Computed values

| formula | symmetry | case | experimental value | functional | remark | result |
|---|---|---|---|---|---|---|
| ZnSe | P42/mnm | (101) surface, 10.4 Å film | ZnSe (F-43m): surface energy = 0.6 J/m² ((110) face, fracture energy, fracture experiments) | PET-OMat-S+D3(BJ) (machine-learned potential) | - | specific surface energy 0.53 J m-2 |
| C15 Cr2Ti | - | Cu_{Ti}, sublattice concentration 1/8 | - | r2SCAN+rVV10 | - | density of states N(E) averaged over approximately EF ± 0.4 eV 0.832 states/eV per atom |
| Ag4Hg2Ge2PS7 | Cm | far pair | - | HSE06 | - | computed widest band gap in the vicinity of the Fermi level 0.620 eV; computed energy gap between occupied and unoccupied states 0.000 eV |
| Sn3TiSSe7 | P3m1, no. 156 | Sc_{Ti}, sublattice concentration 1/4 | - | LDA | doubtful: the moment doesn't fit the electron count, so bands are partly filled on this k-mesh | M_tot per cell 0.556 μB; maximum atom-resolved spin moment 0.041 μB |
| GaAlPt2Mg | Fmm2, no. 42 | - | - | GGA-PBEsol | - | density of states N(E) averaged over approximately EF ± 0.4 eV 0.372 states/eV per atom; MgPt2Ga2–MgPt2Al2 mixing energy (Pmmn endmembers as reference) -1.786 meV/atom |
| niobium (Nb) | Fd-3m, no. 227 | - | - | GGA-PBEsol | - | density of states N(E) averaged over approximately EF ± 0.2 eV 0.992 states/eV per atom |
| (10-10) Zn4Pd2Pt3 surface | P-3m1, no. 164 | film thickness 11.1 Å | - | HISS | doubtful: it includes the strain energy of another functional's geometry | specific surface energy 1.70 J m-2 |
| FeMn2B2 | P4/mbm, no. 127 | - | - | r²SCAN | doubtful | lowest ω_opt(Γ) (< 0 if imaginary) 217.3 cm⁻¹ |